Simulation summary

According to r²SCAN+rVV10, CoGaSe3 (cobalt gallium selenide) [P3m1, no. 156] has a total magnetic moment per atom of 0.00 μ_B/atom.
According to DFT (r2SCAN), chromium disilicide (CrSi2) [Fddd, no. 70] has a total magnetic moment per atom of 0.00 μ_B/atom.
At the r²SCAN+rVV10 level, the (010) surface plane of K2Sn2Se3 (potassium tin selenide) [Pmmn, no. 59] shows an ionization potential of 4.29 eV.
According to DFT (r2SCAN), ordered Bi2Te0.5S2.5 [P21/m, no. 11] has a ΔHf of -0.40 eV/atom.
At the DD-RSH-CAM level, Li8TiP4 [P42mc] shows a theoretical minimum direct energy gap less the fundamental gap with the dielectric-dependent range-separated hybrid DD-RSH-CAM of 0.00 eV.
According to r²SCAN+rVV10, HfIrSiTe6 [P2/m, no. 10] has a ΔHf of -0.47 eV/atom.
According to r²SCAN+U, CoRh3O6 [R3] has a highest magnetic moment on any atom of 2.50 μ_B, a spontaneous magnetization of 0.22 T, a modulus of the electron spin polarization P(EF) of 84 % and an energy by which FM order is favored over the best competing order of 18 meV per magnetic atom.
According to DFT (r2SCAN), Li3ScP2 (lithium scandium phosphide) [P-3m1, no. 164] has a mean atomic volume of 14.7 Å^3/atom.
At the r²SCAN+rVV10 level, the (40-1) surface plane of VSI [C2/m, no. 12] shows a surface energy per unit area of 0.28 J/m2.
According to DFT (r2SCAN), Li2CdGe (lithium cadmium germanide) [F-43m, no. 216] has a total magnetic moment per atom of 0.00 μ_B/atom.
At the DFT (r2SCAN) level, TaGa2Ge2 [C2] shows a ΔHf of -0.06 eV/atom.
At the AFQMC on cohesion (with the RPA's size correction) level, CaMgBe4P4 (calcium magnesium beryllium phosphide) [P-3m1, no. 164] shows an E_coh (AFQMC) of 3.90 eV/atom and a relative correlation contribution to the cohesive energy of 37 %.